* amorphous InGaZnO_x (In/Ga/Zn molar ratio 2/3/1), O atom (bonded to 1 In and 2 Ga at 1.83 to 2.24 Å), undefected host, quenched structure no. 5: r2SCAN with semicore states (remark: such values missed their lab check; a learned potential made the glass) quadrupole coupling C_Q of ¹⁷O 3.81 MHz
* uncoated rutile-phase GeO2(110), ordered monolayer of the thiol C6H6S (R-SH → RS* + H*, R = phenyl, H* on a surface anion), 2-molecule cell, 3.74 molecules/nm²: rev-vdW-DF2 (remark: not checked against measurements; sensitive to the slab's thickness) reaction energy per molecule (from the uncoated surface and the gas, negative if favourable) -1.33 eV, reaction energy per area (from the uncoated surface and the gas, negative if favourable) -5.0 eV/nm²
* PdSi (Pnma), freestanding nanowire (growth direction [001], diameter 0.43 nm), 6-atom Pd3Si3 repeat unit: PBEsol on rescaled r2SCAN geometries (remark: not checked against measurements; partly reconstructed from the ideal cut) excess energy over the bulk crystal (0 K) 1.521 eV/atom, excess energy per nominal surface area (0 K) 1.79 J/m²
* the reaction NiCl2* + Si* → NiCl* + SiCl* on Ni(111): RPBE//rev-vdW-DF2 (remark: the saddle is only one stage's, and another may be higher; a lower minimum lies just before the saddle; DFT didn't follow the whole path) activation barrier from the separately adsorbed reactants 0.07 eV
* dissociation of adsorbed CO2 into adsorbed CO and adsorbed O on the Si-terminated (110) surface of Mo3Si precovered with 3.0 CO per nm², periodic surface cell of 1.35 square nanometres: harmonic transition-state theory on optB88-vdW//rev-vdW-DF2 (remark: the same calculation in rev-vdW-DF2 missed its lab check on clean surfaces' barriers) log10 of the forward rate constant in s⁻¹ (200 °C) 9.5, log10 of the forward rate constant in s⁻¹ (300 °C) 10.3, log10 of the forward rate constant in s⁻¹ (400 °C) 10.9, log10 of the backward rate constant in s⁻¹ (300 °C, per site at unit coverages) -1.1
* amorphous InGaZnO_x (In/Ga/Zn molar ratio 2/1/1), Zn atom (bonded to 5 O; to 4 O without the defect; 3.57 Å from the defect) at an O vacancy (charge 0; the missing O was bonded to 3 In and 1 Zn; nearest metals In at 1.8 Å, Zn at 2.1 Å, In at 2.3 Å, In at 2.3 Å and Ga at 3.3 Å): r2SCAN (remark: such values missed their lab check; a learned potential made the glass) quadrupole coupling C_Q of ⁶⁷Zn -28.9 MHz, field-gradient asymmetry η 0.48
* 4H-CSi (P6_3mc), As_Si–v_Si center, hk configuration on the Si sublattice, M = 1 μB (q = -2) and 0 μB (q = -3), metastable geometry in the -2 charge state: HISS (remark: such values missed their lab check) emission width at 0 K (hole capture at charge -3) 0.45 eV
* SiH2I2 adsorbed on Si-terminated CoSi2(111) precovered with 0.7 iPr-dad per nm², 1.49 nm² cell, iPr-dad: 1,4-diisopropyl-1,4-diazabutadiene: rev-vdW-DF2 I-Si bond length within the adsorbate 2.46 Å, Si-H bond length within the adsorbate 1.49 Å
* amorphous SiO2 on an amorphous InGaZnO4 substrate, In atom (bonded to 4 O at 2.12 to 2.18 Å and 1 N at 2.14 Å; bonded to the added N; 0.9 Å into the amorphous InGaZnO4 from the interface) at an O vacancy with added NH (charge 0; 1.6 Å into the amorphous InGaZnO4 from the interface) in a stack: PBEsol ΔSCF on HSE06 geometries (remark: atoms' shifts narrowly missed their lab check; one small model of the interface) core-level In 3d binding-energy shift (relative to the mean line inside the amorphous InGaZnO4 without the defect) 0.72 eV, initial-state part of the In 3d shift (relative to the mean line inside the amorphous InGaZnO4 without the defect) 0.64 eV, final-state (screening) part of the In 3d shift (relative to the mean line inside the amorphous InGaZnO4 without the defect) 0.08 eV
* cleavage by HF with H3PO4 of the Si–N bond of Si(OSiH3)(NH2)2–NHSiH3, a silicon oxynitride cluster, in aqueous medium, 3 extra explicit H2O, [preassociated etchant] = 1 M, associative mechanism: LC-ωPBE-D3(BJ)/SMD//B3LYP-D4 (remark: this method missed its lab check; probably overstates the barrier, as another protonated group would leave first; another of the molecules may react from a side branch more easily; ωB97M-V's Si-N barriers are far below those from measured etch rates) Gibbs energy barrier at 25 °C (largest rise from the reactants or any minimum reached first, even off the path) 88.0 kJ/mol, log10 of the Eyring rate per bond in s⁻¹ (25 °C, 1 mol/L of preassociated etchant) -2.6
* α-cristobalite SiO2(101) surface with 4.9 single silanol groups per nm², band of the bend of OH bonded to Si (mixed with the motion of the slab's own bonds; Si-O stretch of OH bonded to Si; the lower in wavenumber of 2 such; 2 modes per cell) at the reacting site before the step O-HfCl3* + N2H4 → O-HfCl2(NHNH2)* + HCl (earlier: HfCl4 binds at O-H and loses Cl as HCl), slab model with a cell area of 1.6 nm²: r2SCAN+rVV10 (remark: not checked against measurements; less sure, as it couples to atoms that were held) infrared intensity (per cell, field normal to the surface) 110 km/mol
* zinc-blende GaAs (F-43m), B on Ga's site next to a vacancy of Ga, charge -2, spin 1/2, about Cs symmetry, nucleus: As with 3 Ga at 2.42 to 2.45 Å, 3.78 Å from the atom with the most spin, mean of 2 alike: r2SCAN on HSE06 geometries (remark: the isotropic part lacks core polarization; in a test radical the isotropic part was over 25% off the all-electron value) isotropic ⁷⁵As hyperfine coupling a 131 MHz, axial ⁷⁵As hyperfine coupling b (A∥ = a + 2b) 13.5 MHz
* solid C15H39N4SbSi3 (SMILES C[Si](C)(C)[N]1CCN2CC[N]([Si](C)(C)C)[Sb]1[N]([Si](C)(C)C)CC2), molecular crystal, SG R-3, 2 f.u./primitive cell: rev-vdW-DF2 (remark: this method missed its lab check on differences between like compounds; this functional's sublimation energies depend on the pseudopotentials) static sublimation energy (no vibrations) 136.4 kJ/mol, sublimation enthalpy at 298 K 132.6 kJ/mol, energy to separate the crystal into unrelaxed molecules 141.2 kJ/mol, energy change of a free molecule on relaxing from its shape in the crystal -4.8 kJ/mol
* added Ga atom in a-Ga2O3, q = +3, midgap Fermi level, mean over the most stable site in each supercell: PBEsol on r2SCAN geometries (remark: not checked against measurements; a learned potential made the glass) solution energy (against bulk Ga) -2.95 eV, solution energy (against a free Ga atom) -6.02 eV
* Mo (Im-3m), randomly placed Sn atoms on Mo sites, 12.0 per 100 lattice sites: PBEsol density of states at the Fermi level 0.59 states/(eV atom)
* GaP, Cd_Ga–v_P center, minimum-energy configuration at every charge state: r2SCAN (remark: the spin is unsure; not checked against measurements) relaxation volume (charge -2, Fermi level at the valence band top) -13.9 Å³, relaxation volume (charge -2, Fermi level at the conduction band bottom) -7.8 Å³, slope of the formation energy with tensile biaxial strain in the (001) plane (charge -2, Fermi level at the valence band top, minimum over orientations) 14 meV/%, slope of the formation energy with tensile biaxial strain in the (001) plane (charge -2, Fermi level at the valence band top, maximum over orientations) 234 meV/%, slope of the formation energy with tensile strain under uniaxial stress along [110] (charge -2, Fermi level at the valence band top, minimum over orientations) -24 meV/%, slope of the formation energy with tensile strain under uniaxial stress along [110] (charge -2, Fermi level at the valence band top, maximum over orientations) 131 meV/%
* diamond cubic Si (Fd-3m), In on Si's site next to S on Si's site, net spin 0 μB at charge +1 and 1 μB at charge 0: HSE06 + one-dimensional multiphonon theory (remark: from an extrapolated curve; other routes probably dominate; such values missed their lab check badly, and real capture can be far faster) direct multiphonon capture cross-section at 300 K (electron capture at charge +1) 5.9e-15 cm², direct multiphonon capture cross-section at 150 K (electron capture at charge +1) 2e-15 cm², direct multiphonon capture cross-section at 450 K (electron capture at charge +1) 1e-14 cm², direct multiphonon capture coefficient at 300 K (electron capture at charge +1) 1.2e-07 cm³/s, activation energy of the capture cross-section near 300 K (electron capture at charge +1) 0.04 eV
* Si0.5Ge0.5(100) with each Si–Ge dimer capped by OH at Si and H at Ge, alternating sides along the row, etch step (*GeH)(*Si)2Si(OH) + HF(g) + HF(g) → (*GeH)(*Si)SiF(OH) + *SiH + HF(g) (HF breaking the Si-Si back bond, with a second HF as the proton's relay), Si site, nearest neighbors before the step: O 1.66 Å, Si 2.35 Å, Si 2.36 Å, Ge 2.47 Å, bond broken: 2.35 Å, cell area: 1.22 nm²: HSE06-D3(BJ)//r2SCAN+rVV10 (remark: r2SCAN+rVV10 missed its lab check on barriers; one random arrangement of the alloy) activation barrier (from the adsorbed state) 1.67 eV, transition-state energy (relative to the separated reactants) 0.36 eV, reverse barrier (from the adsorbed products) 1.30 eV
* amorphous InGaZnO_x (In/Ga/Zn molar ratio 1/1/2), H atom (neighbours Zn at 1.61 Å (which has 3 O), Ga at 1.76 Å (4 O); nearest O at 2.36 and 2.46 Å) at interstitial H (charge -1; as H on metal; nearest metals Zn at 1.6 Å, Ga at 1.8 Å, Zn at 2.9 Å, Ga at 3.0 Å and Ga at 3.3 Å): HSE06 on r2SCAN geometries (remark: such values missed their lab check, which had only other elements; a learned potential made the glass; usually not the lowest form at this charge; includes a lasting rearrangement of the glass) quadrupole coupling C_Q of ²H 0.089 MHz, field-gradient asymmetry η 0.14
* hafnon (HfO4Si), Ti_Hf center, charge -2, spin 1, about Cs symmetry, nucleus: Ti with 8 O at 2.12 to 2.71 Å, part of the defect and with the most spin: PBEsol on HSE06 geometries (remark: not checked against measurements) quadrupole coupling eQVzz/h of ⁴⁷Ti -44.9 MHz
* monoclinic HfO2, Zr_Hf–N_i center, charge +2, spin 1/2, about C1 symmetry, nucleus: O with 1 N at 1.35 Å and 3 Hf at 2.21 to 2.43 Å, 1.35 Å from the atom with the most spin: HSE06 principal ¹⁷O hyperfine value (smallest in size) 8.07 MHz, principal ¹⁷O hyperfine value (middle in size) 10.5 MHz, principal ¹⁷O hyperfine value (largest in size) -70.0 MHz, core-polarization part of the isotropic ¹⁷O hyperfine coupling 19.6 MHz
* wet chemical oxidation of the Si-Si bond in silicon (cluster model Si(SiH3)(OH)2-SiH3) by aqueous HO2⁻, etchant conc. 1 M, multistep oxidation, 0 extra explicit H2O: PBE0-D3(BJ)/SMD//B3LYP-D4 (remark: this method missed its lab check; with so few waters the barrier may be far off) Gibbs energy barrier at 25 °C (largest rise from the reactants or any minimum reached first) 34.2 kJ/mol, log10 of the Eyring rate per bond in s⁻¹ (25 °C, 1 mol/L of etchant) 6.8
* SiMe3Cl adsorbed on bare diamond(100), with symmetric dimers (2×1), coverage 0.99 per nm², reacted: split into SiC2H6Cl (on C) and CH3 (on C), 1 Si-C bond opened: ωB97M-V//r2SCAN+rVV10 (remark: the same calculation in r2SCAN+rVV10 missed its lab check; other products may be lower) reactive adsorption energy from the gas (negative if exothermic) -3.49 eV
* amorphous InGaZnO_x (In/Ga/Zn molar ratio 5/1/3), In atom (with a share of the trapped electrons; neighbours O at 2.12, 2.18, 2.30 and 2.52 Å; nearest metal Zn at 3.11 Å; 3.77 Å from the defect) at interstitial H (charge -1; as a hydroxyl; nearest metals Zn at 2.5 Å, Zn at 2.8 Å, In at 2.8 Å, In at 2.8 Å and Zn at 2.8 Å): r2SCAN (remark: such values missed their lab check, which had only other elements; a learned potential made the glass; it may ionize in a larger cell; metals trap two of the electrons, and in HSE06 such forms are almost never as stable as charge +1; includes a lasting rearrangement of the glass; the sign means little, as η is near 1) quadrupole coupling C_Q of ¹¹⁵In -176 MHz, field-gradient asymmetry η 0.94